EuNiGe$_{3}$ in #107, neutral vacancy on the nickel sublattice, 25-atom cell by PBEsol → mean outward shift of the defect site's first shell of neighbours -0.132 Å, largest shift of a host atom 0.162 Å
AgIn$_{5}$, (010)-cut slab, about 13 Å thick, with Pb for the outermost In by HSE06 → calculated band gap 0.00 eV
Al$_{2}$Te$_{3}$ in #148 by PBEsol → bulk modulus 40 GPa
La$_{3}$CuAl$_{3}$Si$_{2}$ in #157, indium-for-silicon substitution, 1 in 6 by PBEsol → substitution energy 0.81 eV
SrCuP in #187, neutral copper-on-phosphorus antisite, 24-atom cell, from the pure elements by r2SCAN+SOC → formation energy 3.36 eV
RhPd$_{2}$In$_{4}$ in #139, neutral vacancy on the indium sublattice, 28-atom cell by PBEsol → density of states within about 0.4 eV of the Fermi level 0.468 states/eV per atom
ScNi2P2 in I4/mmm, (100) surface, 5.6 Å film by PBEsol → work function 4.40 eV
SrPdAgSi$_{2}$ in #119, lanthanum-for-strontium substitution, 1 in 5 by PBEsol → density of states within about 0.4 eV of the Fermi level 0.428 states/eV per atom
Ba$_{2}$AuCu(010) surface in #38, 4.5 Å film by r²SCAN → surface energy 0.51 J/m²
CdZn$_{3}$SeS$_{2}$Te in #44 by PET-OMat-S (machine-learned potential) → transverse speed of sound in a polycrystal 2.195 km/s, elastic Debye temperature 250.6 K
Mg$_{3}$Ir$_{2}$RhIn$_{3}$ in #189, neutral indium-on-iridium antisite, 27-atom cell, from the pure elements by BLYP (remark: doubtful: it includes the strain energy of another functional's geometry) → formation energy 1.86 eV
Ti$_{3}$Se$_{4}$ in #176, iridium-for-titanium substitution, 1 in 12 by vdW-DF2 (remark: doubtful: it includes the strain energy of another functional's geometry) → substitution energy 2.96 eV